compound	case	theory	remark	result
hydroxylated monoclinic ZrO2(-111), with 4.5 bridging OH per nm²	Cl atom (bonded to Mo, and to Zr of the surface; one of 2 alike) of intact adsorbed MoOCl4, coverage 0.75 per nm²	PBEsol ΔSCF on r²SCAN+rVV10 geometries	its lab check passed, but had no case like this; a bond of the surface opens	Cl 2p3/2 binding energy (referenced to the vacuum level of the adsorbate-free surface, calibrated to one measured line) 203.13 eV
a-HfO₂ functionalized with OH at 6.7 groups/nm²	Cl atom (bonded to Si, and to Hf of the surface; one of 2 alike) of intact adsorbed SiMeCl3, adsorbate coverage of 0.84 per nm²	HSE06 ΔSCF on r²SCAN+rVV10 geometries	its lab check passed, but had no case like this; one small patch, and a learned potential made the glass; at best metastable, as a reacted form is lower; a bond of the surface opens	Cl 2p3/2 binding energy (referenced to the vacuum level of the adsorbate-free surface, calibrated to one measured line) 203.39 eV
hydroxylated α-Al2O3(0001), with 5.1 terminal OH and 5.1 bridging OH per nm²	Cl atom (in ClH2Si; bonded to Si; accepting an H bond from O) of reacted SiH2Cl2 (split into ClH3OSi (with OH from the slab, with no bond to the surface) and Cl (on Al)), coverage 0.73 per nm²	r²SCAN ΔSCF on r²SCAN+rVV10 geometries	its lab check passed, but had no case like this; other products may be lower	Cl 2p3/2 binding energy (referenced to the vacuum level of the adsorbate-free surface, calibrated to one measured line) 205.27 eV
bare Ta(110) slab	Cl atom (bonded to 3 Ta of the surface) of the adsorbed product of the step BCl3 → BCl2* + Cl*, adsorbate coverage of 0.81 per nm²	RPBE ΔSCF on r²SCAN+rVV10 geometries	its lab check passed, but had no case like this; the product may have lower forms	binding energy of the Cl 2p3/2 photoemission line (zero at the Fermi level, calibrated using one measured line) 199.74 eV
Cl:Si₀.₅Ge₀.₅(100)-(2×1) with both atoms of every dimer singly Cl-terminated	surface Cl atom (bonded to Ge, and to Al of the adsorbate; 0.1 Å above the adsorbate-free surface's top heavy atom) beside reacted AlMe3 (split into C2H6AlCl (with Cl from the slab, on Cl) and CH3 (on Si)), adsorbate coverage of 0.82 per nm²	r²SCAN ΔSCF on r²SCAN+rVV10 geometries	its lab check passed, but had no case like this; one random arrangement of the alloy; other products may be lower	Cl 2p3/2 binding energy (referenced to the vacuum level of the adsorbate-free surface, calibrated to one measured line) 204.93 eV
bare rutile TiO2(110)	Cl atom (in Cl3Si; bonded to Si, and to Ti of the surface; Cl-Si 2.11 Å, Cl-surface Ti 2.67 Å) of the adsorbed product of the step Si2Cl6 → SiCl3* + SiCl3* (SiCl3 = trichlorosilyl), coverage 0.87 per nm²	PBEsol ΔSCF on r²SCAN+rVV10 geometries	its lab check passed, but had no case like this; the product may have lower forms	Cl 2p3/2 binding energy (referenced to the vacuum level of the adsorbate-free surface, calibrated to one measured line) 205.53 eV
θ-TaN(0001), with a full layer of NH in the places of the next N	Cl atom (in Cl3H2NTa; bonded to Ta; accepting 2 H bonds from N; one of 3 alike) of the adsorbed product of the step N-TaCl4* + NH2 → N-TaCl3(NH2)* + Cl (earlier: TaCl5 binds at N-H and loses Cl as HCl), coverage 1.12 per nm²	r²SCAN ΔSCF on r²SCAN+rVV10 geometries	its lab check passed, but had no case like this; an idealized termination; the slab is probably too thin, so it may be 0.4 eV off; the product may have lower forms	binding energy of the Cl 2p3/2 photoemission line (zero at the Fermi level, calibrated using one measured line) 198.78 eV
bare β-Si3N4(10-10)	Cl atom (bonded to Si of the surface) of reacted SiMe3Cl (split into C3H9Si (on N) and Cl (on Si)), coverage 0.76 per nm²	HSE06 ΔSCF on r²SCAN+rVV10 geometries	its lab check passed, but had no case like this; other products may be lower	Cl 2p3/2 binding energy (referenced to the vacuum level of the adsorbate-free surface, calibrated to one measured line) 205.38 eV
bare Rh(111)	Cl atom (bonded to W) of intact adsorbed WOCl4, coverage 1.01 per nm²	RPBE ΔSCF on r²SCAN+rVV10 geometries	its lab check passed, but had no case like this; partly dissociated, with a bond stretched by over 18%; at best metastable, as a reacted form is lower; a charge-transfer final state, so the main line may lie higher	binding energy of the Cl 2p3/2 photoemission line (zero at the Fermi level, calibrated using one measured line) 198.08 eV
Ir(111), with a quarter layer of O in fcc hollows (2×2)	Cl atom (bonded to Ge; 2.1 Å above the adsorbate-free surface's top heavy atom; one of 2 alike) of intact adsorbed GeCl4, coverage 0.98 per nm²	r²SCAN ΔSCF on r²SCAN+rVV10 geometries	its lab check passed, but had no case like this; at best metastable, as a reacted form is lower	binding energy of the Cl 2p3/2 photoemission line (zero at the Fermi level, calibrated using one measured line) 198.27 eV
Si(100)-(2×1) slab with one OH at the same end of every dimer in a row and one H at the opposite end	Cl atom (in Cl3Ge; bonded to Ge; accepting an H bond from O; one of 3 alike) of reacted GeCl4 (split into Cl3Ge (on Si) and Cl (on Si)), adsorbate coverage of 0.85 per nm²	HSE06 ΔSCF on r²SCAN+rVV10 geometries	its lab check passed, but had no case like this; the surface is metastable, as it has a lower form; includes a rearrangement of the slab; other products may be lower	Cl 2p3/2 binding energy (referenced to the vacuum level of the adsorbate-free surface, calibrated to one measured line) 203.77 eV
hydroxylated wurtzite ZnO(0001), with 5.6 bridging OH per nm²	Cl atom (bonded to B) of intact adsorbed BCl3, coverage 0.92 per nm²	r²SCAN ΔSCF on r²SCAN+rVV10 geometries	its lab check passed, but had no case like this; the slab has an unscreened polarization field; the slab's own field lowers the top's lines by roughly 0.2 eV against the substrate's; at best metastable, as a reacted form is lower; a bond of the surface opens	Cl 2p3/2 binding energy (referenced to the vacuum level of the adsorbate-free surface, calibrated to one measured line) 202.10 eV